DFT results

At the rev-vdW-DF2 level, Sr2AsI (R-3m) shows an effective mass of electrons of 0.40 m_e.

According to r2SCAN, monoclinic lead cadmium telluride (PbCd2Te3) (C2/c, no. 15) has an avg. NN distance at the Te site (6 neighbors) of 3.119 Å.

At the PBEsol level, orthorhombic Ge2 Pd4 Si2 V2 Zr1 (Immm, no. 71) shows an average volume per atom of 15 Å³ per atom.

At the r2SCAN+rVV10 level, tetragonal titanium aluminum nitride (Ti4AlN4) (I4/m, no. 87) shows a calculated band gap E_g of 0.0 eV.

According to MS0, tetragonal Mo-Co-Ti compound MoCo2Ti (I4/mmm, no. 139) (pressure: 5 GPa) has a density of electronic states g(E) within roughly 0.2 eV on either side of the Fermi level of 1.092 states/eV per atom and an average Fermi velocity of 3.425 10⁵ m/s.

According to PBEsol, triclinic As2 Ga7 N3 Sb2 (P1, no. 1) has a ΔH_f of -0.1 eV per atom.

At the MACE-MPA-0 (machine-learned potential) level, tetragonal yttrium nickel telluride (Y5NiTe4) (I4/m, no. 87) shows an arithmetic mean of the Voigt and Reuss shear moduli of 29.70 GPa, a Young's modulus (Voigt–Reuss–Hill average) of 75.59 GPa, an elastic stiffness constant C11 of 104.8 GPa, an elastic stiffness constant C12 of 34.18 GPa, an elastic stiffness constant C13 of 21.69 GPa and an elastic stiffness constant C33 of 134.7 GPa.

At the HSE06+D3(BJ) level, trigonal Pt2 S2 Se4 Ti1 (P3m1, no. 156) (remark: doubtful: it includes the strain energy of another functional's geometry) shows a ΔH_f of -0.8 eV per atom.

At the r2SCAN level, monoclinic S2 Se4 Ta1 Ti2 (Cm, no. 8) (using the TaSn2S2Se4 cell parameters) shows a density of electronic states g(E) within roughly 0.2 eV on either side of the Fermi level of 0.458 states/eV per atom, a spin polarisation near the Fermi level of 97.42 % and a maximum site-projected spin moment of 0.422 Bohr magnetons.

According to MN12-L, WAu5 (P-62m) has a density of electronic states g(E) within roughly 0.2 eV on either side of the Fermi level of 0.580 states/eV per atom.

At the LDA level, orthorhombic Co-Pd compound CoPd2 (Cmcm, no. 63) shows a net spin moment of 0.9 Bohr magnetons per atom.

According to HSE06, Be2ZnCd2SSe4 (P1) (Cm order with 42% unlike pairs) has an average volume per atom of 22 Å³ per atom.

At the HLE16 level, Tl2TeO2F4 (I4/m) (remark: doubtful) shows an effective mass of electrons of 5.47 m_e.

At the rVV10+SOC level, trigonal cobalt gallium sulfide (CoGa2S4) (P-3m1, no. 164) shows a net spin moment of 0.1 Bohr magnetons per atom.

At the Stillinger-Weber (force field) level, rhombohedral ordered Hg0.5Zn0.5S0.75Te0.25 (R3m, no. 160) shows a bulk modulus B_0 of 87 GPa.

At the BEEF-vdW level, Ca4SiGe3 (Cm) (on the lattice of Sr4SiGe3) shows a density of electronic states g(E) within roughly 0.2 eV on either side of the Fermi level of 0.433 states/eV per atom.

According to MACE-MPA-0+D3(BJ) (machine-learned potential), monoclinic C2H6N4O2 (P21/c, no. 14) (remark: doubtful: it relaxed to a cell whose proportions differ from the given one's by over 8%) has a ΔH_f of -0.5 eV per atom.

At the HSE06+D3(BJ) level, SrSb4O6Br2 (I4/mmm) shows a calculated band gap E_g of 1.1 eV.

At the PBEsol level, BaBi2Ga2O7 (R32) (on the lattice of BaBi2Al2O7) shows a m_h* (harmonic average over directions) of 1.327 m_e.

According to SevenNet-0 (machine-learned potential), orthorhombic Co-Ni-Pt compound Co21NiPt2 (Immm, no. 71) (pressure: 3 GPa) has an average volume per atom of 11 Å³ per atom.

At the SG4 level, TaNb3B4 (Pm-3m) (+0.8% uniaxial strain along [110]) shows an average volume per atom of 12 Å³ per atom.

At the PBEsol level, monoclinic Ta-Ni compound Ta5Ni (C2/m, no. 12) shows a density of electronic states g(E) within roughly 0.2 eV on either side of the Fermi level of 0.893 states/eV per atom and a relative total energy (P4/mmm phase taken as zero) of 3.43 meV per atom.

According to r2SCAN, YPd (Cmcm) (on the lattice of YCu) has a bulk modulus B_0 of 104 GPa.

According to r2SCAN, Sc2CoIn8 (P4/mmm) has an average volume per atom of 22 Å³ per atom.